At the harmonic transition-state theory on r²SCAN+rVV10//rev-vdW-DF2 level, the reaction Al(N(CH3)2)2(iPr-amd)* → Al(N(CH3)2)2* + iPr-amd* on Al-terminated θ-CuAl2(001) (iPr-amd: N,N'-diisopropylacetamidinate) (remark: the same calculation in rev-vdW-DF2 missed its lab check on barriers; the surface itself rearranges; a much lower path may exist; DFT didn't follow the whole path) shows a log10 of the forward rate constant in s⁻¹ (200 °C) of -11.5, a log10 of the forward rate constant in s⁻¹ (300 °C) of -7.2, a log10 of the forward rate constant in s⁻¹ (400 °C) of -4.1, a log10 of the backward rate constant in s⁻¹ (300 °C, per site at unit coverages) of -8.4 and a log10 of the reaction probability per collision from the gas (300 °C) of -9.1. At the harmonic transition-state theory on rev-vdW-DF2 level, the elementary step AlF* → Al* + F* on Al/Rh-terminated RhAl(110) (remark: this method missed its lab check on barriers) shows a log10 of the forward rate constant in s⁻¹ (200 °C) of -4.0, a log10 of the forward rate constant in s⁻¹ (300 °C) of -1.1, a log10 of the forward rate constant in s⁻¹ (400 °C) of 0.9, a log10 of the backward rate constant in s⁻¹ (300 °C, per site at unit coverages) of 11.0 and a log10 of the reaction probability per collision from the gas (300 °C) of 0.0. At the harmonic transition-state theory on optB88-vdW//rev-vdW-DF2 level, the reaction Ni(tmeda)Cl2* + SiCl3* → Ni(tmeda)Cl* + SiCl4* on Ni-terminated δ-Ni2Si(100) (axes b < a < c) (tmeda: tetramethylethylenediamine) (remark: the same calculation in rev-vdW-DF2 missed its lab check on barriers; only an estimate, as no saddle converged; further bonds break past the saddle) shows a log10 of the forward rate constant in s⁻¹ (200 °C, per site at unit coverages) of 5.0, a log10 of the forward rate constant in s⁻¹ (300 °C, per site at unit coverages) of 6.4, a log10 of the forward rate constant in s⁻¹ (400 °C, per site at unit coverages) of 7.4 and a log10 of the backward rate constant in s⁻¹ (300 °C, per site at unit coverages) of 5.4. According to harmonic transition-state theory on r²SCAN+rVV10//rev-vdW-DF2, splitting of chemisorbed C2H5 into adsorbed CH3CH and a hydrogen adatom on Si-terminated CoSi2(111) (remark: the same calculation in rev-vdW-DF2 missed its lab check on barriers) has a log10 of the forward rate constant in s⁻¹ (200 °C) of 7.4, a log10 of the forward rate constant in s⁻¹ (300 °C) of 8.3, a log10 of the forward rate constant in s⁻¹ (400 °C) of 8.9 and a log10 of the backward rate constant in s⁻¹ (300 °C, per site at unit coverages) of 9.7. At the harmonic transition-state theory on rev-vdW-DF2 level, the reaction OH* → H* + O* on Si-terminated tetragonal MoSi2(112) precovered with 14.5 O per nm² (surface cell area 1.24 nm²) (remark: this method missed its lab check on clean surfaces' barriers; the surface itself rearranges; the layer rearranges into a lower form than its reference; the layer has a lower arrangement that the search missed; counts from the reactant's rearranged layer; the top may be too high, as its layer is in a higher form than the reactant's; may include a further rebuilding of the surface) shows a log10 of the forward rate constant in s⁻¹ (200 °C) of 1.7, a log10 of the forward rate constant in s⁻¹ (300 °C) of 3.6 and a log10 of the forward rate constant in s⁻¹ (400 °C) of 4.9. At the harmonic transition-state theory on rev-vdW-DF2 level, the reaction Ti(N(CH3)2)2Cl* → Ti(N(CH3)2)Cl* + N(CH3)2* on Al-terminated γ-TiAl(110) (remark: this method missed its lab check on barriers) shows a log10 of the forward rate constant in s⁻¹ (200 °C) of 3.8, a log10 of the forward rate constant in s⁻¹ (300 °C) of 5.3, a log10 of the forward rate constant in s⁻¹ (400 °C) of 6.4 and a log10 of the backward rate constant in s⁻¹ (300 °C, per site at unit coverages) of 6.6. According to harmonic transition-state theory on optB88-vdW//rev-vdW-DF2, the reaction CH3NH2* → CH2NH2* + H* on Mo(111) (remark: the same calculation in rev-vdW-DF2 missed its lab check on barriers) has a log10 of the forward rate constant in s⁻¹ (200 °C) of 5.3, a log10 of the forward rate constant in s⁻¹ (300 °C) of 6.6, a log10 of the forward rate constant in s⁻¹ (400 °C) of 7.4, a log10 of the backward rate constant in s⁻¹ (300 °C, per site at unit coverages) of 4.1 and a log10 of the reaction probability per collision from the gas (300 °C) of 0.0. At the harmonic transition-state theory on r²SCAN+rVV10//rev-vdW-DF2 level, the reaction Ta((CH3)3CN)* → Ta(CH3C(CH2)(CH3)N)* + H* on Al-terminated Al3Ta(110) (remark: the same calculation in rev-vdW-DF2 missed its lab check on barriers; the barrier may be too low, as DFT didn't follow the whole path) shows a log10 of the forward rate constant in s⁻¹ (200 °C) of 4.3, a log10 of the forward rate constant in s⁻¹ (300 °C) of 5.7, a log10 of the forward rate constant in s⁻¹ (400 °C) of 6.7 and a log10 of the backward rate constant in s⁻¹ (300 °C, per site at unit coverages) of 11.2. According to harmonic transition-state theory on optB88-vdW//rev-vdW-DF2, the reaction CH3Br* → CH3* + Br* on N-terminated ε-TaN(10-11) (remark: the same calculation in rev-vdW-DF2 missed its lab check on barriers) has a log10 of the forward rate constant in s⁻¹ (200 °C) of 12.5, a log10 of the forward rate constant in s⁻¹ (300 °C) of 12.7, a log10 of the forward rate constant in s⁻¹ (400 °C) of 12.9, a log10 of the backward rate constant in s⁻¹ (300 °C, per site at unit coverages) of -9.1 and a log10 of the reaction probability per collision from the gas (300 °C) of 0.0. According to harmonic transition-state theory on optB88-vdW//rev-vdW-DF2, the reaction SiH3Br* → SiH3* + Br* on Si-terminated TaSi2(10-12) (remark: the same calculation in rev-vdW-DF2 missed its lab check on barriers; it probably has a faster way to split) has a log10 of the forward rate constant in s⁻¹ (200 °C) of 8.4, a log10 of the forward rate constant in s⁻¹ (300 °C) of 9.0, a log10 of the forward rate constant in s⁻¹ (400 °C) of 9.4, a log10 of the backward rate constant in s⁻¹ (300 °C, per site at unit coverages) of 0.5 and a log10 of the reaction probability per collision from the gas (300 °C) of -2.9. According to harmonic transition-state theory on optB88-vdW//rev-vdW-DF2, CH3NH2* → CH3NH* + H* on Si-terminated HfSi(210) (b < c < a) (remark: the same calculation in rev-vdW-DF2 missed its lab check on barriers) has a log10 of the forward rate constant in s⁻¹ (200 °C) of 2.5, a log10 of the forward rate constant in s⁻¹ (300 °C) of 4.3, a log10 of the forward rate constant in s⁻¹ (400 °C) of 5.6, a log10 of the backward rate constant in s⁻¹ (300 °C, per site at unit coverages) of 7.2 and a log10 of the reaction probability per collision from the gas (300 °C) of -0.1. According to harmonic transition-state theory on rev-vdW-DF2, the reaction Ru(cymene)(tmm)* → Ru(CH2C(CH)CH2)(cymene)* + H* on Ru(0001) precovered with 10.1 H per nm² (1.59 nm² cell, cymene: p-cymene, tmm: trimethylenemethane) (remark: this method missed its lab check on clean surfaces' barriers; the search may have missed a lower arrangement of the layer; may be too fast, as any rise to the separated fragments isn't counted) has a log10 of the forward rate constant in s⁻¹ (200 °C) of 12.3, a log10 of the forward rate constant in s⁻¹ (300 °C) of 12.5 and a log10 of the forward rate constant in s⁻¹ (400 °C) of 12.6.